Computed values

We ran DFT (r2SCAN) on BaAu6Ge4 [P1] and found that its EFG V_zz (Ba) is 2.22 ×10²¹ V/m², its asymmetry parameter of the electric field gradient at Ba is 0.91, its Ba quadrupolar coupling constant C_Q (absolute value) is 12.7 MHz and its highest Ba NQR frequency is 7.15 MHz.
When Ag2CuGeS4 [I-4] is calculated with DFT (r2SCAN), the E_f is -0.30 eV per atom.
We ran DFT (r2SCAN) on BaCaMgAl [F-43m] and found that its K_0 is 26 GPa.
We ran DFT (r2SCAN) on Sc7Zr2 [Cmcm] and found that its Sc 3d electron count per atom (filled states) is 1.8, its scandium 3d band centre (filled states only, Fermi level at zero) is -0.91 eV, its Zr 4d electron count per atom (filled states) is 3.3 and its zirconium 4d band centre (filled states only, Fermi level at zero) is -0.98 eV.
When C12H8Cl2CoN4 [Fdd2] is calculated with r2SCAN+rVV10, the average QTAIM atomic volume of Co is 9.9 Å3, the average QTAIM atomic volume of C is 10.3 Å3, the average QTAIM atomic volume of N is 17.4 Å3, the average QTAIM atomic volume of H is 5.9 Å3 and the average QTAIM atomic volume of Cl is 28.6 Å3.
When RbLiHfF6 [P-31c] is calculated with DFT (r2SCAN), the E_f is -3.68 eV per atom.
We ran DFT (r2SCAN) on BaZn9Al4 [I4/mcm] and found that its nearest-neighbour spacing d(Zn–Zn) is 2.59 angstrom, its Zn–Al nearest-neighbor distance is 2.61 angstrom and its Ba–Zn nearest-neighbor distance is 3.57 angstrom.
When K2CaVCl6 [Fm-3m] is calculated with hybrid DFT (HSE06), the computed energy band gap is 4.16 eV.
We ran DFT (r2SCAN) on CsCl-type TmTl and found that its orbital-resolved DOS at E_F for Tm 5d (eV⁻¹ per Tm atom) is 1.03, its orbital-resolved DOS at E_F for Tl 6s (eV⁻¹ per Tl atom) is 0.057 and its orbital-resolved DOS at E_F for Tl 6p (eV⁻¹ per Tl atom) is 0.28.
We ran r2SCAN+rVV10 on CuAt [I4/m] and found that its energy above the hull (EAH) is 4 meV atom⁻¹, its D_calc is 7.30 g/cc and its heat of formation with spin-orbit effects included is 0.057 eV per atom.
We ran r2SCAN+rVV10 on C5H10 [P2_1/c] and found that its stiffness coefficient c44 is 5.8 GPa, its stiffness coefficient c55 is 7.1 GPa, its stiffness coefficient c66 is 7.9 GPa, its stiffness coefficient c15 is 0.6 GPa, its stiffness coefficient c25 is -1.1 GPa and its stiffness coefficient c35 is -0.8 GPa.
When YRh2GeSi [I4mm] is calculated with DFT (r2SCAN), the Ge quadrupolar coupling constant C_Q (absolute value) is 7.65 MHz, the highest Ge NQR frequency is 1.28 MHz, the EFG V_zz (Si) is 1.82 ×10²¹ V/m² and the asymmetry parameter of the electric field gradient at Si is 0.00.
When La3Ru2Cu2Ge4 [Immm] is calculated with DFT (r2SCAN), the mean net atomic charge of La from Bader analysis is 1.54 e, the mean net atomic charge of Ru from Bader analysis is -0.63 e, the mean net atomic charge of Cu from Bader analysis is -0.49 e and the mean net atomic charge of Ge from Bader analysis is -0.60 e.
When NiAl2Si [Pnma] is calculated with DFT (r2SCAN), the ρλ product along the least favorable axis is 20.6 ×10⁻¹⁶ Ω m².
When SrLaMgIn [P4mm] is calculated with DFT (r2SCAN), the ρλ product along the least favorable axis is 33.4 ×10⁻¹⁶ Ω m².
When LaRhGe2Si [I4mm] is calculated with DFT (r2SCAN), the mean ε2 over 800–2500 nm (interband only, no Drude term) is 28.
We ran r2SCAN+rVV10 on La6Si2BiTe3 [C2/m] and found that its ε_2^inter(3 eV) is 9.5 and its ε_2^inter(5 eV) is 9.2.
We ran r2SCAN+rVV10 on HgIn2Bi [Fm-3m] and found that its real dielectric function ε_1(633 nm) is 7.3 and its ε″(633 nm) is 49.
We ran DFT (r2SCAN) on PdAgZn6 [P-6m2] and found that its V/N is 14.3 Å^3/atom.
We ran DFT (r2SCAN) on Ti4MoRh3 [I4/mmm] and found that its E_f is -0.73 eV per atom.
We ran DFT (r2SCAN) on Hf2Pd3Au4 [C2/m] and found that its E_f is -0.63 eV per atom.
When AuInSb [P3m1] is calculated with r2SCAN+rVV10, the absorption cross section per particle volume (C_abs/V) for a small sphere immersed in water, 400 to 700 nm is 7.6 μm²/μm³ and the absorption cross section per particle volume (C_abs/V) for a small sphere immersed in water, 700 to 1350 nm is 2.4 μm²/μm³.
When RbIF4 [C2/c] is calculated with DFT (r2SCAN), the E_f is -2.02 eV per atom.
When Rb2GeSe3 [C2/m] is calculated with r2SCAN+rVV10 (remark: elastically unstable), the stiffness coefficient c44 is 1.0 GPa, the stiffness coefficient c55 is 9.9 GPa, the stiffness coefficient c66 is 1.9 GPa, the stiffness coefficient c15 is 5.2 GPa, the stiffness coefficient c25 is 0.2 GPa and the stiffness coefficient c35 is -1.4 GPa.